rVV10 predicts that C4H8N2O2Se in P-1 (remark: doubtful) has an effective mass of electrons of 3.47 mₑ.